Simulation summary

r²SCAN run on LaMg2Ag4 (I4/mmm, No. 139) finished: states at the Fermi level = 0.55 per eV per atom